r²SCAN predicts that Ga in #194 has a density of 6.47 g/cm³, a cohesive energy of 2.69 eV/atom and a states at Fermi level of 0.346 per eV per atom. When Ga (Cmce) is measured, the cohesive energy is 2.82 eV per atom (heat of atomization). When Ga (alpha (A11), Cmce) is measured, the density is 5.91 g/cm³.
r²SCAN predicts that Rb2RuAs2 in #72 has a density of 4.39 g/cm³, an energy above competing phases of 79 meV/atom, a cohesive energy of 3.13 eV/atom and a states at Fermi level of 0.37 per eV per atom.
r2SCAN+rVV10 predicts that InGeTe2 in #14 has a density of 5.46 g/cm³, an energy above competing phases of 193 meV/atom, a cohesive energy of 3.02 eV/atom and a states at Fermi level of 0.05 per eV per atom.
r2SCAN+U predicts that FeVO3 in Pna21 has a density of 5.22 g/cm³ and an energy above competing phases of 85 meV/atom.
r²SCAN predicts that CuNi8F24 in #1 has a density of 4.47 g/cm³, an energy above competing phases of 43 meV/atom and a cohesive energy of 3.84 eV/atom.
r2SCAN+D4 predicts that HfTe5 in #63 has a density of 6.62 g/cm³, an energy above competing phases of -13 meV/atom and a states at Fermi level of 0.03 per eV per atom. Experiment gives it a density of 6.858 g/cm³ (X-ray lattice constants).
r²SCAN predicts that Cs5Co9CuAs10 in #85 has a density of 6.05 g/cm³, an energy above competing phases of 21 meV/atom, a cohesive energy of 3.49 eV/atom and a states at Fermi level of 0.44 per eV per atom.
r²SCAN predicts that GeTc2O6 in P-31m has a density of 6.80 g/cm³, an energy above competing phases of 56 meV/atom and a cohesive energy of 5.38 eV/atom.
r²SCAN gives wurtzite InN in P63mc a density of 6.86 g/cm³ and a cohesive energy of 3.69 eV/atom. When it is measured, the density is 6.81 g/cm³ (298 K) and the cohesive energy is 3.86 eV per atom (heats of formation).
r2SCAN+U predicts that CsCuO2 in R-3 has a density of 4.84 g/cm³ and an energy above competing phases of 247 meV/atom.
r2SCAN+U predicts that CrF2 in Pnma has a density of 3.45 g/cm³ and an energy above competing phases of 87 meV/atom. Experimentally, CrF2 (monoclinic, P21/c) has a density of 3.79 g/cm³.
r²SCAN predicts that Cs6ZnTl6Ge6 in #166 has a density of 5.14 g/cm³, an energy above competing phases of 46 meV/atom and a cohesive energy of 2.35 eV/atom.
r²SCAN predicts that TaRe2B in #63 has a density of 17.93 g/cm³, an energy above competing phases of 20 meV/atom, a cohesive energy of 7.78 eV/atom and a states at Fermi level of 0.25 per eV per atom.
r2SCAN+U predicts that TaVO4 in #88 has a density of 7.35 g/cm³ and an energy above competing phases of 8 meV/atom.
r2SCAN+U gives MnSnGeO6 in P312 a density of 6.25 g/cm³ and an energy above competing phases of 15 meV/atom.
r²SCAN gives ScW2C3 in #194 a density of 11.54 g/cm³, a cohesive energy of 7.38 eV/atom and a states at Fermi level of 0.40 per eV per atom.